DFT results

According to hybrid DFT (HSE06), Ge5P6 (C2/m, no. 12) has a mean atomic volume of 25.8 A^3/atom. According to r2SCAN+D4, ZrTe2Se (P21/m) has an area-normalized exfoliation energy of 17.4 meV Å⁻². According to HSEsol, NaLiSn2Te3 (R3m, no. 160) has a net magnetization of 0.00 Bohr magnetons per atom. According to DFT (r2SCAN), Y3GeS2 (P3_112, no. 151) has a modulus of rigidity (G) of 58 GPa and a Young's modulus (Y) of 142 GPa. At the the Boltzmann equation for a metal (on r2SCAN's electron-phonon coupling, with PBEsol's spin-orbit correction) level, WP (P63/mmc) shows a r2SCAN electron mean free path at 300 K, including any spin-orbit correction of 5.1 nm, a phonon-limited electrical resistivity at 300 K (r2SCAN, including any spin-orbit correction) of 22.18 μΩ-cm, a resistivity of a square wire of width 8 nm at 300 K of 20.3 μΩ-cm, a Drude relaxation time at 300 K (r2SCAN, with any spin-orbit correction) of 6.2 fs, a r2SCAN electrical resistivity anisotropy ratio (max/min, including any SOC correction) of 2.21 and an electrical resistivity due to phonon scattering at 300 K in the direction of highest conductivity (r²SCAN plus any spin-orbit coupling correction) of 14.08 μΩ-cm. At the DFT (r2SCAN) level, the (321) surface of Mo4RuSi3 (I4/mcm) shows a surface energy σ of 2.39 J/m2. At the hybrid DFT (HSE06) level, CaO2 (Pa-3, no. 205) shows a calculated electronic band gap of 5.83 eV. According to DFT (PBEsol), MgCo6Ge2Si4 (P6/mmm, no. 191) has an E_f of -0.49 eV atom⁻¹. According to r2SCAN+rVV10, PbHg2Te4 (I-4, no. 82) has an E_f of -0.11 eV atom⁻¹. According to DFT (r2SCAN), GaZr2NbO8 (I-42m, no. 121) has an electronic part of the relative permittivity (εel) of 5.40, a lowest zone-centre optical mode frequency of 112 cm^-1, a max. Gamma-point phonon frequency (incl. LO/TO splitting) of 758 cm^-1 and a mean polar phonon frequency of 170 cm^-1. According to r2SCAN+rVV10, wurtzite CdSe (P63mc) has a modulus of rigidity (G) of 14 GPa and a Young's modulus (Y) of 39 GPa. In the lab, it shows a shear modulus of 15.3 GPa and a Young's modulus of 41 GPa (polycrystal, 298 K). At the DFT (r2SCAN) level, TiSnO4 (Pnc2, no. 30) shows a modulus of rigidity (G) of 88 GPa and a Young's modulus (Y) of 230 GPa. At the DFT (PBEsol) level, Rb4Bi3SbF16 (P1, no. 1) shows a mean atomic volume of 16.5 A^3/atom. At the hybrid DFT (HSE06) level, Sn2SeS (Pmc21) shows a mean atomic volume of 26.7 A^3/atom. At the r2SCAN+U level, TiNbO4 (P2_12_12, no. 18) shows a calculated density of 5.03 g cm⁻³. At the Boltzmann equation in r2SCAN+rVV10 level, GeSiSe4 (I-4) (temperature: 300) shows a directionally averaged lattice thermal conductivity κL at 300 K from the r2SCAN phonon BTE of 4.54 W/mK, a smallest principal value of the lattice thermal conductivity tensor at 300 K from r²SCAN with van der Waals interactions of 3.90 W/mK, a ratio of maximum to minimum directional lattice thermal conductivity at 300 K from the Boltzmann transport equation with the r2SCAN functional of 1.50, an average relative linewidth ⟨Γ/ω⟩ at 300 K from the r2SCAN phonon Boltzmann equation of 0.86 % and a relative coherence contribution to the lattice thermal conductivity at 300 K (BTE, r2SCAN) of 1.13 %. At the DFT (PBEsol) level, Zr3TiPt4 (P1) shows a bulk modulus B0 of 183 GPa. According to hybrid DFT (HSE06), YNb3O6 (P6_3/mcm, no. 193) has a BTE-calculated a-axis lattice thermal conductivity κL at T = 300 K at the HSE06 level of 37.64 W/mK, a HSE06 phonon thermal conductivity in the b direction at 300 K from Boltzmann transport theory of 37.64 W/mK, a lattice part of the thermal conductivity parallel to c at 300 K (Boltzmann transport theory, HSE06 hybrid DFT) of 12.09 W/mK, a phonon mean free path at 50% cumulative lattice thermal conductivity at 300 K (BTE, HSE06) of 50.7 nm, an average lattice thermal conductivity without isotope scattering at 300 K from the Boltzmann transport equation using HSE06 of 29.17 W/mK and a relative contribution of four-phonon processes to the scattering of heat-carrying modes at 300 K, from the Boltzmann transport equation with HSE06 of 3.3 %. At the DFT (r2SCAN) level, RuAl3 (I4/mmm, no. 139) shows a calculated density of 5.34 g cm⁻³, an energy relative to the most stable decomposition products of 128 meV atom⁻¹, a cohesive energy Ec of 4.74 eV atom⁻¹ and a Fermi-level density of states of 0.33 per eV per atom. At the DFT (r2SCAN) level, Hf4Si3AsTe4 (P-42m, no. 111) shows a bulk modulus B0 of 40 GPa. At the DFT (r2SCAN) level, HfVTe (P4/nmm) shows a site magnetic moment (max.) of 2.02 μB, a μ_0M_s of 0.00 T and a Fermi-level spin polarization magnitude of 0.00 %. According to DFT (r2SCAN), Dy2MgTa2WN6 (Cmcm, no. 63) has a bulk modulus B0 of 269 GPa. At the r2SCAN+rVV10 level, ordered In0.8Ga0.2N (Pna2_1, no. 33) shows a mean atomic volume of 14.5 A^3/atom. At the DFT (r2SCAN) level, ZnGe2F6 (P-3, no. 147) shows a mean atomic volume of 17.1 A^3/atom.